Calculated properties

We ran PBE0-D3(BJ)/SMD//B3LYP-D4 with no outer waters on the aqueous conversion of [Zn(SO3)(H2O)5] (octahedral, singlet, ligand bound by 1 O) to [Zn(SO3)(H2O)4] (octahedral, singlet, ligand bound by 2 O) (balanced by liquid water; ligand, in any protonation state: sulfite) (remark: not checked against measurements) and found that its standard Gibbs energy change at 25 °C is 2.6 kJ/mol.

When the lithium barium magnesium germanide Li2BaMg2Ge2 (No. 166) (r2SCAN structure) is calculated with HSE06 (remark: its Fermi surface is small, so slight doping could change this greatly), the product ρλ of resistivity and mean free path (constant mean free path, along a) is 723 ×10⁻¹⁶ Ω m², the product ρλ of resistivity and mean free path (constant mean free path, along c) is 781 ×10⁻¹⁶ Ω m² and the product ρλ of resistivity and mean free path (constant mean free path, from the conductivity's mean over directions) is 741 ×10⁻¹⁶ Ω m².

We ran HSE06 ΔSCF on r2SCAN geometries on an O atom (of a hydroxyl; neighbours Ga at 1.94 Å (which has 5 O), In at 2.18 Å (6 O), In at 2.54 Å (6 O); H at 1.022 Å; 1.02 Å from the defect) at interstitial H (charge +1; as a hydroxyl; nearest metals Ga at 2.4 Å, Ga at 2.5 Å, In at 2.5 Å, In at 2.6 Å and Ga at 3.1 Å) in amorphous In-Ga oxide (In:Ga = 1:1) (remark: a learned potential made the glass; without the cell's charged background, about 0.2 eV higher per unit of positive charge) and found that its core-level O 1s binding-energy shift (relative to its element's mean in the defect-free film) is 1.16 eV.

We ran r2SCAN+rVV10 on a pseudomorphic Os overlayer on Mo(100) and found that its biaxial misfit strain (positive if stretched) (against bcc (100) at the same volume per atom) is 3.7 %.

When an O vacancy (charge 0; 3.1 Å into the amorphous SiO2 from the interface; nearest its centre are Si at 1.4 Å, Si at 1.4 Å and O at 2.2 Å) in a stack of amorphous SiO2 with an amorphous HfO2 overlayer is calculated with PBEsol on HSE06 geometries (remark: atoms' shifts narrowly missed their lab check; one small model of the interface), the initial-state O 1s binding-energy shift caused by the defect (one atom 3.3 Å from the defect's centre, the higher in value of 2 sorts there) is 0.18 eV, the initial-state O 1s binding-energy shift caused by the defect (one atom 3.6 Å from the defect's centre, the lower in value of 2 sorts there) is -0.04 eV, the initial-state O 1s binding-energy shift caused by the defect (one atom 3.6 Å from the defect's centre, the higher in value of 2 sorts there) is 0.09 eV, the initial-state Si 2p binding-energy shift caused by the defect (one atom 3.6 Å from the defect's centre) is -0.05 eV and the initial-state O 1s binding-energy shift caused by the defect (one atom 3.7 Å from the defect's centre) is 0.00 eV.

When H⁺ release from [Pb(NH2OH)(H2O)5]²⁺ yielding [Pb(NH2OH)(OH)(H2O)2]⁺ + 2 H2O in water (ligand, in any protonation state: hydroxylamine) is calculated with PBE0-D3(BJ)/SMD//B3LYP-D4 with 12 explicit outer waters (remark: the same calculation in ωB97M-V/SMD missed its lab check; the method's mean absolute error on like measurements is 2.2 log units), the pKa at 25 °C is 6.3.

When N(CH3)3* on Pt(111) is calculated with optB88-vdW//rev-vdW-DF2 (remark: the same calculation in rev-vdW-DF2 missed its lab check), the adsorption energy (negative if bound) is -1.48 eV and the formation energy (against CH4(g), NH3(g) and H2(g)) is 1.14 eV.

We ran harmonic transition-state theory on RPBE//rev-vdW-DF2 on SiHN(C(CH3)(NCH3))(CH3)* → SiN(C(CH3)(NCH3))(CH3)* + H* on the Ru(0001) surface and found that its log10 of the forward rate constant in s⁻¹ (200 °C) is 10.1, its log10 of the forward rate constant in s⁻¹ (300 °C) is 10.7, its log10 of the forward rate constant in s⁻¹ (400 °C) is 11.1 and its log10 of the backward rate constant in s⁻¹ (300 °C, per site at unit coverages) is 9.8.

We ran ωB97M-V//PBE0-D3(BJ) on the gas-phase reaction W(NtBu)2Br2 → W(NtBu)2Br + Br and found that its bond dissociation enthalpy at 298 K is 363.7 kJ/mol, its Gibbs energy of reaction at 298 K and 1 bar is 316 kJ/mol, its Gibbs energy of reaction at 500 K and 1 bar is 283 kJ/mol and its Gibbs energy of reaction at 700 K and 1 bar is 249 kJ/mol.

When S on Si's site in 4H-SiC (P63mc) (on the quasi-cubic site of Si, net spin 1 μB at charge +1 and 0 μB at charge 0) is calculated with DD-r2SCAN (remark: the same atoms are lower as another defect; such values missed their lab check), the emission width at 0 K (electron capture at charge +1) is 0.40 eV and the emission width at 0 K (hole capture at charge 0) is 0.43 eV.

We ran r2SCAN on an O atom (bonded to 1 In, 1 Ga and 1 Zn at 1.81 to 2.14 Å) in low-density amorphous InGaZnO4 (4.75 g/cm³) (defect-free, quenched sample 4) (remark: such values missed their lab check; a learned potential made the glass) and found that its quadrupole coupling C_Q of ¹⁷O is 5.51 MHz and its field-gradient asymmetry η is 0.28.

We ran optB88-vdW//rev-vdW-DF2 on the elementary step Si2H6* → 2 SiH3* on TiSi(210) with Si termination (indexed with b < c < a) (remark: the same calculation in rev-vdW-DF2 missed its lab check; an adsorbate has partly split) and found that its activation barrier from the adsorbed reactant is 0.51 eV.

When gaseous YFCl2 (name: dichlorofluoroyttrium) is calculated with binary-encounter-Bethe (BEB) theory on Hartree-Fock orbitals with an ωB97M-V threshold (remark: not checked against measurements; Hartree-Fock's electronic state may differ from DFT's), the total electron-impact ionization cross section at 12 eV is 0.0422 Å², the total electron-impact ionization cross section at 15 eV is 1.31 Å², the total electron-impact ionization cross section at 20 eV is 3.90 Å², the total electron-impact ionization cross section at 30 eV is 7.25 Å², the total electron-impact ionization cross section at 50 eV is 10.0 Å² and the total electron-impact ionization cross section at 70 eV is 10.7 Å².

When a surface Hf atom (bonded to 6 O, and to O of the adsorbate; 1.8 Å below the adsorbate-free surface's top heavy atom) beside the adsorbed product of the step O-MoF5* + H2O → O-MoF4(OH)* + HF (earlier: MoF6 binds at O-H and loses F as HF) on hydroxylated monoclinic HfO2(-111), with 2.3 terminal OH and 2.3 bridging OH per nm² (coverage 0.76 per nm²) is calculated with r2SCAN ΔSCF on r2SCAN+rVV10 geometries (remark: its lab check passed, but had no case like this; the product may have lower forms; less sure for a transition metal in a compound), the core-level Hf 4f7/2 binding-energy shift (relative to the substrate's own line) is 0.16 eV, the initial-state part of the Hf 4f7/2 shift (relative to the substrate's own line) is 0.06 eV and the final-state (screening) part of the Hf 4f7/2 shift (relative to the substrate's own line) is 0.10 eV.

We ran ωB97M-V//ωB97X-D3(BJ) on the gas-phase dissociation Ga(MeCp)Me⁻ (rearranged) → Ga(MeCp) + CH3⁻ (remark: not checked against measurements) and found that its dissociation energy at 0 K is 1.86 eV.

When the reaction Ru(dmbd)(CO)3 → Ru(dmbd)(CO)2* + CO* (Ru(dmbd)(CO)3 = tricarbonyl(2,3-dimethylbutadiene)ruthenium) at a full inhibitor layer of butylphosphonic acid (bound by BuPO3H2 → PC4H10O3* + ½ H2; 5.4 per nm²) on bare Cu(111) (1.48 nm² cell) is calculated with optB88-vdW//r2SCAN+rVV10 (remark: not checked against measurements; a surface atom is drawn up, over an unknown barrier; from a constrained structure, not a true saddle; the inhibitors move aside, over an unknown barrier), the transition-state energy (relative to the separated reactants) is 3.01 eV and the activation barrier (from the adsorbed state) is 3.61 eV.

When the etch step (*Ge)(*Si)(*SiF)SiF + F2(g) → (*Ge)(*SiF)SiF2 + *SiF (F2 breaking the Si-Si back bond; Ge in place of one of the site's Si neighbours) on (2×1)-reconstructed Si(100) surface with each dimer atom capped by a single F (1.18 nm² cell) is calculated with r2SCAN+rVV10 (remark: its k-points omit Γ, so the gap may be too wide), the calculated gap of the thin slab with its surface states (before the step) is 1.43 eV and the calculated gap of the thin slab with its surface states (after the step, with any gaseous product gone) is 1.62 eV.

We ran ωB97M-V//ωB97X-D3(BJ) on the gas-phase oxidative addition Ir(acac)(cod) + H2 → IrH2(acac)(cod) (acac: acetylacetonate, cod: 1,5-cyclooctadiene) (remark: this method missed its lab check on transition metals' reaction enthalpies) and found that its reaction enthalpy at 298 K is -5.6 kJ/mol, its Gibbs energy of reaction at 100 °C and 1 bar is 37.4 kJ/mol, its Gibbs energy of reaction at 200 °C and 1 bar is 49.5 kJ/mol, its Gibbs energy of reaction at 300 °C and 1 bar is 61.9 kJ/mol and its Gibbs energy of reaction at 400 °C and 1 bar is 74.3 kJ/mol.

We ran transition-state theory on r2SCAN+rVV10 on bis(cyclopentadienyl)dihydridomolybdenum adsorbed on a full inhibitor layer of aniline (bound by aniline + OH* → C6H6N* + H2O; 4.5 per nm²), less one molecule per cell, on amorphous Al2O3 with 7.2 OH/nm² (1.11 nm² cell, gas at 10 Pa) (remark: not checked against measurements; one patch of a glass that a learned potential made; the slab has a lower form; with estimated vibrations) and found that its log10 of the equilibrium fractional coverage by the intact molecule, ignoring reactions (250 °C) is -7.4.

When aqueous [Ce(NH3)(OH)(H2O)6]²⁺ (distorted square antiprismatic, doublet) is calculated with B3LYP-D4/C-PCM with no outer waters, the O-H bond length of the most positive H is 0.970 Å, the zero-point energy is 496.0 kJ/mol and the coordination number of Ce is 8.

When CH3NH2 adsorbed on Si-terminated C54-TiSi2(111) is calculated with rev-vdW-DF2 (remark: this method missed its lab check on binding energies), the harmonic free energy of adsorption at 10 Pa (200 °C) is 0.43 eV, the harmonic free energy of adsorption at 10 Pa (300 °C) is 0.68 eV and the harmonic free energy of adsorption at 10 Pa (400 °C) is 0.93 eV.

When the etch step (*Ge)(*Si)(*SiCl)GeCl + HCl(g) → (*Ge)(*SiCl)GeCl2 + *SiH (HCl breaking the Ge-Si back bond) on dimerized Si0.5Ge0.5(100)-(2×1) with all dimer atoms singly capped by chlorine (at the Ge that starts bonded to Cl at 2.16, Si at 2.41, Si at 2.47 and Ge at 2.44 Å, whose 2.41 Å bond breaks, 1.22 nm² cell) is calculated with rev-vdW-DF2//r2SCAN+rVV10 (remark: not checked against measurements; one random arrangement of the alloy), the adsorption energy before reaction (negative if bound) is -0.15 eV and the reaction energy (from the separated reactants to the product, at the best site found) is 0.21 eV.

When the gas-phase dissociation ScEtCl2 → ScEtCl + Cl is calculated with B2GP-PLYP-D3(BJ)//ωB97X-D3(BJ) (remark: not checked against measurements), the bond dissociation energy at 0 K is 5.46 eV.

When the gas-phase dissociation Mo(NtBu)Me2⁺ → MoMe2⁺ + NtBu is calculated with ωB97M-V//ωB97X-D3(BJ) (remark: not checked against measurements), the dissociation energy at 0 K is 5.34 eV.